According to r2SCAN+rVV10, diamond(100)-(2×1), with one H on each dimer atom, after replacing 1.0 H per nm² by Cl (1.01 nm² cell) (remark: from a provisional projection) has a mean ICOHP in the starting surface of the carbon–carbon back bonds that remain intact, surface C subsequently bonded to 1 added Cl of -10.08 eV and an ICOHP_avg,after of retained C–C back bonds for surface C coordinated by 1 added Cl of -10.16 eV.
According to r2SCAN+rVV10, 4H polytype SiC(11-20), adsorbed O coverage 14.9 nm⁻² on the initially clean surface (1.07 nm² cell) (remark: a lower structure may exist; a rebuilt layer, which a real surface needn't reach; from a provisional projection) has a mean Si–C back-bond ICOHP on the unmodified surface (bonds that stay intact, surface Si later lifted and bonded to 3 added O) of -8.88 eV and an ICOHP_avg of retained Si–C back bonds following the modification step (lifted surface Si coordinated by 3 introduced O) of -7.35 eV.